First-principles data

crystal, symmetry, system, theory, remark, result
tetragonal BiSn2Au, P4/mmm, -, DFT (r2SCAN), -, electronic density of states near the Fermi level (within about 0.2 eV) 0.460 states/eV per atom; Fermi-surface average of v_F 10.43 10⁵ m/s; energy difference ΔE with respect to the P21/m phase 65.89 meV/atom
monoclinic MoTa4Nb, C2/m, -, hybrid DFT (HSE06), -, electronic density of states near the Fermi level (within about 0.2 eV) 0.819 states/eV per atom
hexagonal ordered Nb2In0.5Al0.5C, P-6m2, fixed V4InAlC2 cell, MS2, -, electronic density of states near the Fermi level (within about 0.2 eV) 0.349 states/eV per atom
tetragonal AlAu5, P4/mmm, "+1.6% biaxial strain in (001), no Poisson relaxation", MS0, -, electronic density of states near the Fermi level (within about 0.2 eV) 0.287 states/eV per atom; strain energy E_s 7.991 meV/atom; mean in-plane normal stress in the tension-positive convention 4.533 GPa
tetragonal Ru3V5, P4/mmm, "+2.25% biaxial strain in (001), no Poisson relaxation", hybrid DFT (HSE06), -, electronic density of states near the Fermi level (within about 0.2 eV) 0.725 states/eV per atom; strain energy E_s 25.84 meV/atom; mean in-plane normal stress in the tension-positive convention 13.42 GPa
hexagonal Sn3Pd2, P6_3/mmc, -1.5% isotropic strain within the (10-10) plane, DFT (PBEsol), -, electronic density of states near the Fermi level (within about 0.2 eV) 0.321 states/eV per atom; strain energy E_s 4.165 meV/atom; mean in-plane normal stress in the tension-positive convention -2.010 GPa
orthorhombic Al3Zr2, Fdd2, "-3% biaxial strain in (001), no Poisson relaxation", MS-B86bl, -, electronic density of states near the Fermi level (within about 0.2 eV) 0.508 states/eV per atom; strain energy E_s 30.68 meV/atom; mean in-plane normal stress in the tension-positive convention -9.353 GPa
tetragonal IrHf2, I4/mcm, -, LDA (VWN), -, electronic density of states near the Fermi level (within about 0.2 eV) 0.903 states/eV per atom
rhombohedral In2Li3, R-3m, +1% isotropic strain within the (0001) plane, DFT (PBEsol), -, electronic density of states near the Fermi level (within about 0.2 eV) 0.213 states/eV per atom; strain energy E_s 0.844 meV/atom; mean in-plane normal stress in the tension-positive convention 0.998 GPa
hexagonal AgCaAs, P-6m2, -, WC, -, electronic density of states near the Fermi level (within about 0.2 eV) 0.248 states/eV per atom; Fermi-surface average of v_F 3.934 10⁵ m/s; energy difference ΔE with respect to the P63mc phase 91.68 meV/atom
monoclinic Ni2Pt2W, C2/m, -, AM05, -, electronic density of states near the Fermi level (within about 0.2 eV) 0.805 states/eV per atom
cubic InMn4Ti, F-43m, -, AM05+SOC, doubtful, electronic density of states near the Fermi level (within about 0.2 eV) 1.515 states/eV per atom; largest local spin magnetic moment μ_spin 2.487 μ_B; largest absolute orbital contribution to an atom's magnetic moment 0.022 μ_B
tetragonal CuW6Ta, P4/mmm, -, DFT (PBEsol), -, electronic density of states near the Fermi level (within about 0.2 eV) 0.606 states/eV per atom; VRH shear modulus G 101.5 GPa; isotropic Young's modulus in the Voigt–Reuss–Hill (VRH) scheme 272.0 GPa; elastic tensor component C11 438.3 GPa; elastic tensor component C12 169.8 GPa; elastic tensor component C13 238.5 GPa
cubic GaCu2Fe, Fm-3m, at 6 GPa, BLYP, -, electronic density of states near the Fermi level (within about 0.2 eV) 0.987 states/eV per atom; Fermi-surface average of v_F 2.799 10⁵ m/s; DOS spin polarization near E_F -71.12 %; largest local spin magnetic moment μ_spin 2.741 μ_B
B2 LaP, -, -, MS0, -, electronic density of states near the Fermi level (within about 0.2 eV) 0.239 states/eV per atom; Fermi-surface average of v_F 4.028 10⁵ m/s
hexagonal Sn2InPd3, P6/mmm, -, DFT (PBEsol), -, electronic density of states near the Fermi level (within about 0.2 eV) 0.275 states/eV per atom; VRH shear modulus G 45.44 GPa; isotropic Young's modulus in the Voigt–Reuss–Hill (VRH) scheme 121.0 GPa; elastic tensor component C11 182.5 GPa; elastic tensor component C12 94.29 GPa; elastic tensor component C13 77.10 GPa